DFT results

* Br₂Cl₃In₃Na₂ [Cm]: GGA-PBEsol relative permittivity εr (electronic contribution, averaged over directions) 4.738, mean long-wavelength refractive index 2.177